First-principles data

* GaLaMg [P31m], Sn-on-Mg substitution (SnMg), site fraction 1/9: DFT (PBEsol) substitution energy -0.4 eV
* Si₂Ti [C2/c], Ge-on-Si substitution (GeSi) (12-fold site), site fraction 1/20: SevenNet-0 (machine-learned potential) substitution energy 0.3 eV
* ordered GaSe₀.₅S₀.₅ [P6̄m2], Ge-on-Ga substitution (GeGa) (next to 1 Ga and 3 Se), site fraction 1/16: BLYP+D3 (remark: doubtful: it includes the strain energy of another functional's geometry) substitution energy 1.6 eV
* Ga4Al2P5N [C2], Pb substituting for Al, 1 in 6: r2SCAN meta-GGA substitution energy 3.0 eV
* CuGaSSe [Cc], Br substituting for S, under +0.75% of biaxial strain in the (001) plane ({001} on the underlying tetragonal axes), 1 in 8: DFT (PBE) substitution energy 1.4 eV
* TiMoS2Te2 [P-6m2], Sb substituting for Te, 1 in 8: PBE+D3(BJ) substitution energy 0.9 eV
* InS, Te-on-S substitution (TeS) in a sheet, site fraction 1/18: DFT (PBE) (remark: doubtful: it includes the strain energy of another functional's geometry) substitution energy 0.5 eV
* ordered Sc₀.₅Al₀.₅N [R3̄m], O-on-N substitution (ON), site fraction 1/14: r2SCAN meta-GGA (remark: doubtful: it includes the strain energy of another functional's geometry) substitution energy -2.3 eV
* MoRu [P6̄m2], W-on-Mo substitution (WMo), site fraction 1/18: r²SCAN+rVV10 substitution energy 0.1 eV
* Hf₂O₈TiZr [C222], S-on-O substitution (SO) (next to 1 Hf, 1 Ti and 1 Zr), site fraction 1/32: DFT (PBEsol) (remark: doubtful) substitution energy 4.1 eV
* B11 AgZr [P4/nmm], Au-on-Ag substitution (AuAg), site fraction 1/16: optB86b-vdW (remark: doubtful: it includes the strain energy of another functional's geometry) substitution energy -0.9 eV
* AlBi₂FeO₆ [R3], Pb-on-Bi substitution (PbBi) (site 2 of 2), site fraction 1/6: DFT (PBE) substitution energy 1.0 eV
* PtTe [R3̄m], Br-on-Te substitution (BrTe), +1% (0001) epitaxial strain, dopant fraction 1/14: PW91 (remark: doubtful: it includes the strain energy of another functional's geometry) substitution energy -0.1 eV
* Ga₂In₂Se₃Te [P3m1], As-on-Se substitution (AsSe) (site 3 of 3), site fraction 1/12: PBE+D3(BJ) (remark: doubtful) substitution energy 1.4 eV
* BiNb₂S₄Sb [P3̄m1], Cl-on-S substitution (ClS) (site 2 of 2), site fraction 1/16: DFT (PBEsol) (remark: doubtful: it includes the strain energy of another functional's geometry) substitution energy 0.3 eV
* ordered Zr₀.₂Ti₀.₈N [R3̄m], B-on-N substitution (BN) (site 1 of 3), site fraction 1/20: MACE-MPA-0 (machine-learned potential) substitution energy 1.9 eV
* GaInSeTe [P3m1], Ge-on-Ga substitution (GeGa) (next to 1 In and 3 Te), site fraction 1/8: revPBE+D3(BJ) (remark: doubtful: it includes the strain energy of another functional's geometry) substitution energy 1.1 eV
* GeSi₅ [Cm], As-on-Si substitution (AsSi) (site 1 of 10), site fraction 1/30: PET-MAD-S 1.6 (machine-learned potential) substitution energy 0.0 eV
* CN₂Zr₃ [I4/mmm], Cl-on-N substitution (ClN), site fraction 1/10: DFT (PBEsol) substitution energy 3.3 eV
* AlIn₂Sb₃ [P3m1], Pb-on-Al substitution (PbAl), site fraction 1/4: DFT-LDA (remark: doubtful: it includes the strain energy of another functional's geometry) substitution energy 0.9 eV
* Cu₄KS₃ [P4/mmm], Se-on-S substitution (SeS) (8-fold site), site fraction 1/12: vdW-DF-cx (remark: doubtful: it includes the strain energy of another functional's geometry) substitution energy 0.6 eV
* ordered Zr₀.₅Ti₀.₅N [R3̄m], Fe-on-Ti substitution (FeTi), site fraction 1/7: MACE-MPA-0 (machine-learned potential) substitution energy 3.7 eV
* AlGa₅N₃P₃ [P3m1], O-on-N substitution (ON) (next to 3 Al and 1 Ga), site fraction 1/9: revPBE (remark: doubtful: it includes the strain energy of another functional's geometry) substitution energy -2.0 eV
* NbSiC2 [P63mc], P substituting for C (next to 3 Nb and 1 Si), 1 in 16: DFT-LDA substitution energy 0.2 eV
* Cd₂GeO₈Sn₂ [P1̄], vanadium-on-Sn substitution, site fraction 1/4: SCAN (remark: doubtful: it includes the strain energy of another functional's geometry) substitution energy -2.8 eV
* Al₃Cu [C2/m], Sn-on-Al substitution (SnAl) (next to 8 Al and 4 Cu), site fraction 1/27: DFT (PBEsol) substitution energy 0.6 eV
* CNb₂Sn MAX phase, Pb-on-Sn substitution (PbSn), site fraction 1/8: DFT (PBEsol) substitution energy 0.7 eV
* ordered Ta₀.₅Nb₀.₅P [Imm2], Ge-on-P substitution (GeP) (next to 4 Nb and 2 Ta), +0.5% (010) epitaxial strain ({100} in tetragonal indexing), dopant fraction 1/18: DFT (PBEsol) (remark: doubtful: it includes the strain energy of another functional's geometry) substitution energy 1.7 eV
* Al5As3Sb2 [C2], Te substituting for Sb, 1 in 6: DFT-LDA (remark: doubtful: it includes the strain energy of another functional's geometry) substitution energy 0.3 eV
* AuLa [Cmcm], Li-on-Au substitution (LiAu), -0.5% (001) epitaxial strain, dopant fraction 1/12: r2SCAN meta-GGA substitution energy 2.0 eV
* AgCl₆CsRbSb [F4̄3m], Zn-on-Sb substitution (ZnSb), site fraction 1/4: r2SCAN meta-GGA (remark: doubtful) substitution energy -0.8 eV
* fcc Cu, substitutional Al (AlCu), site fraction 1/27: PET-OMat-S (machine-learned potential) substitution energy -0.8 eV